Formula & Symmetry & System & Functional & Remark & Result \\
\hline
Re$_{3}$SnS$_{4}$Te$_{4}$ & R3m & bismuth substituting for tellurium (next to 2 Re and 1 Sn), substitution level 1/16 & DFT-PBEsol & - & electronic density of states near the Fermi level (within about 0.4 eV) 0.420 states/eV per atom \\
La3Ag3In & P-1 & neutral La interstitial, 28-atom cell, from the pure elements & SevenNet-l3i5 (machine-learned potential) & - & formation energy E$_{f}$ 1.1 eV \\
Al$_{2}$GaTe$_{3}$ & C2/m & - & PET-OMat-S (machine-learned potential) & - & Debye temperature from elastic wave velocities 239.6 K \\
Ta$_{3}$NbV & C2/m & - & SevenNet-0 (machine-learned potential) & - & volume 17 Å3/atom \\
AuGeP2 & I-42d & (110) surface, 3.9 Å film & r²SCAN+SOC & doubtful: it includes the strain energy of another functional's geometry & γ$_{surf}$ 0.7 J/m² \\
MgZn3Se3Te & P3m1 & (11-20) surface, 6.2 Å film & DFT-HSE06 & - & ionization potential 6.2 eV \\
GdCu2In & Fm-3m & - & DFT-HSE06 & doubtful: it includes the strain energy of another functional's geometry & ΔE$_{f}$ -0.3 eV/atom \\
InYZn & P-62m & - & DFT-r2SCAN & - & electronic density of states near the Fermi level (within about 0.4 eV) 0.388 states/eV per atom \\